Calculated properties

We ran r2SCAN meta-GGA on K2SeS (P6_3mc) (biaxially strained by +3% in the (0001) plane) and found that its static relative permittivity is 7. When BaRh2P2 (I4/mmm) is calculated with TM, the near-Fermi-level density of states (DOS, window half-width ≈ 0.2 eV) is 0.630 states/eV per atom. When AlSiS (R-3m) is calculated with TASK, the theoretical bandgap is 1.6 eV. We ran evGW0@r2SCAN on Sc2InAlGa2N6 (Pm) and found that its theoretical bandgap is 2.2 eV. When NaFe2IO6 (R3) is calculated with GGA-PBEsol (remark: doubtful), the effective mass of electrons is 3.31 m_e. When Zr2Co2Ag (Immm) is calculated with TM, the near-Fermi-level density of states (DOS, window half-width ≈ 0.2 eV) is 0.701 states/eV per atom, the spin polarization ratio near the Fermi energy is 6.82 % and the maximum atom-resolved spin moment is 0.606 Bohr magnetons. When thorium nitride bromide (ThNBr) (P4/nmm) (biaxially strained by -1.5% in the (001) plane) is calculated with PET-OMat-S (machine-learned potential) (remark: without LO-TO splitting), the highest optical phonon frequency at Γ is 595 cm⁻¹. We ran r2SCAN meta-GGA on Ti3Ni2Ga (P4/mmm) and found that its theoretical bandgap is 0.0 eV. When Sc4HfTiIn6 (I4/mmm) is calculated with r2SCAN meta-GGA, the min. optical phonon freq. at Γ (imag. as negative) is 67.32 cm⁻¹. We ran DFT-LDA on BiP3S2Te4 (R3m) (remark: doubtful: the gap is so narrow that the bands may be crossed or inverted) and found that its theoretical smallest valence-to-conduction band gap at the same k-point is 0.032 eV. When ZnSnAsSb (R3m) is calculated with PET-OMat-S (machine-learned potential), the isotropic shear modulus μ (Hill approximation) is 19.33 GPa, the Hill-averaged Young's modulus is 49.95 GPa, the elastic constant C11 is 79.48 GPa, the elastic constant C12 is 25.88 GPa, the elastic constant C13 is 19.17 GPa and the elastic constant C33 is 73.70 GPa. When HfZr2TiO8 (P-42m) (biaxially strained by -1% in the (100) plane) is calculated with r2SCAN meta-GGA, the theoretical smallest valence-to-conduction band gap at the same k-point is 3.932 eV. We ran AM05 on SrPdZn (P-6m2) and found that its heat of formation is -0.5 eV/atom. We ran N12 on geikielite (magnesium titanate) (uniaxially strained by -1.2% along [1-100]) and found that its mean high-frequency relative permittivity is 4.678 and its orientationally averaged refractive index in the long-wavelength limit is 2.163. In the lab, unstrained MgTiO3 (geikielite (hexagonal), R-3) shows a refractive index of 2.19 (mean index). When Ti5S4 (I4/m) is calculated with DFT-LDA, the theoretical bandgap is 0.0 eV. We ran HSE06 hybrid DFT on BaMnZnF6 (P312) and found that its heat of formation is -3.2 eV/atom.